Calculated properties

When a surface O atom (bonded to Si, and to Hf of the adsorbate; 0.6 Å below the adsorbate-free surface's top heavy atom; one of 2 alike) beside the adsorbed product of the step O-H* + O-Hf(NEt2)3* → (O)2Hf(NEt2)2* + HNEt2 (earlier: Hf(NEt2)4 binds at O-H and loses NEt2 as HNEt2) on amorphous SiO2 bearing 4.1 OH groups per square nanometer (adsorbed at an areal density of 0.69/nm²) is calculated with r2SCAN on r2SCAN+rVV10 geometries (remark: one small patch, and a learned potential made the glass; the surface is metastable, as it has a lower form; the product may have lower forms), the ground-state Bader charge of O is -1.47 e, the Bader charge of O with the core hole (hole charge included) is -0.83 e and the difference between the highest and lowest initial-state O 1s shifts of like atoms is 0.15 eV.